DFT results

At the PET-OMat-S (machine-learned potential) level, MgAg5Bi2Se8 [#1] (near configuration) shows an interaction energy of the pair (negative for attraction) of -0.091 eV.

According to rMS-RPBEl, a CaMgAuIn(1 1 0) slab [#12] (8.2 Å thick layer) has a work function of 3.67 eV.

According to DFT (r2SCAN), Ca4SnGeTe6 [#12] (remark: doubtful) has a mean electron mass of 0.13 electron masses.

At the mBEEF level, a U2N2Te(1 0 1) slab [#139] (11.0 Å thick layer) shows a net moment of 0.80 μB per atom.

At the optPBE-vdW level, a PdAuAgIn(1 0 0) slab [#119] (6.2 Å thick layer) shows a density of states within about 0.2 eV of the Fermi level of 0.376 states/eV per atom.

At the hybrid DFT (HSE06) level, a MgIrCoAl(1 1 0) slab [#216] (12.6 Å thick layer) (remark: doubtful: it includes the strain energy of another functional's geometry) shows a surface energy of 0.88 J/m².

At the PBEsol+DMFT level, a neutral Al vacancy (site 1 of 2) in MnFeRh4Al2 [P4/mmm] (32-atom cell) shows a largest lasting moment of a d shell in the paramagnet of 3.852 μB and a largest instantaneous moment of a d shell of 3.977 μB.

According to SevenNet-0 (machine-learned potential), a neutral Y interstitial (Y_i) in YAl6 [#125] (supercell size: 28 atoms, chemical potential limit: Al-rich) has a defect formation energy of 0.38 eV.

At the hybrid DFT (HSE06) level, a W6Mo(1 0 1) slab [#139] (9.4 Å thick layer) (remark: doubtful: it includes the strain energy of another functional's geometry) shows a surface energy of 4.40 J/m².

According to DFT (r2SCAN), a neutral Sn vacancy (V_Sn) (site 1 of 3) in Sn3Si4C3 [#8] (periodic cell with 30 atoms) (remark: doubtful: a label or description may not fit the structure that was computed) has a density of states within about 0.4 eV of the Fermi level of 0.140 states/eV per atom.

According to MGGAC, Ti2Ta2NbRu5 [#123] has a density of states within about 0.2 eV of the Fermi level of 0.493 states/eV per atom.

At the r2SCAN+SOC level, a neutral In vacancy (V_In) in Pd2ZnIn [#123] (supercell size: 32 atoms, reference: pure elements) shows a defect formation energy of 1.14 eV.

At the DFT-PBEsol level, a substitutional Au impurity at the Sn site (Au_Sn) in BaSn3O4 [#190] (1 out of 12) shows a substitution energy of 3.75 eV.

According to DFT (r2SCAN), the (100) surface of PbCdSnTe3 [Imm2] (6.6 Å film) (remark: doubtful) has a density of states within about 0.2 eV of the Fermi level of 0.280 states/eV per atom.

According to hybrid DFT (HSE06), the (0 0 1) face of LaAs2 (lanthanum diarsenide) [#14] (10.2 Å thick layer) has an electron affinity of 3.06 eV.

According to rev-vdW-DF2, CoPt2Ge4 [#12] has a density of states within about 0.2 eV of the Fermi level of 0.340 states/eV per atom.

At the PET-OMat-S (machine-learned potential) level, Rb4Al2InGa3 [#8] shows a transverse speed of sound in a polycrystal of 1.836 km/s and an elastic Debye temperature of 188.8 K.

At the DFT (r2SCAN) level, RhAuSn2 [#164] shows an energy of formation of -0.34 eV per atom.

At the rev-vdW-DF2 level, a substitutional Mg impurity at the Sc site (Mg_Sc) (11-fold site) in Sc5Ga2Si [#69] (1 out of 20) (remark: doubtful: it includes the strain energy of another functional's geometry) shows a substitution energy of 0.72 eV.

At the hybrid DFT (HSE06) level, a substitutional Sb impurity at the Se site (Sb_Se) (6-fold site) in Ge2Se3 [#166] (1 out of 21) shows a density of states within about 0.4 eV of the Fermi level of 0.324 states/eV per atom.

At the DFT (r2SCAN) level, the (1 0 0) face of VOF (vanadium(III) oxyfluoride) [#92] (9.2 Å thick layer) shows a largest spin moment on one atom of 1.716 μB.

According to hybrid DFT (HSE06), Mg4NiCu2 [R-3m] (remark: doubtful: it includes the strain energy of another functional's geometry) has an energy of formation of -0.07 eV per atom.

According to HSE03, ZrVS4 [#7] (remark: doubtful) has a calculated band gap of 0.21 eV.

At the DFT (r2SCAN) level, a neutral Se vacancy (V_Se) (site 1 of 3) in NaPSe3 [#2] (supercell size: 30 atoms, reference: pure elements) (remark: doubtful: it includes the strain energy of another functional's geometry) shows a defect formation energy of 0.99 eV.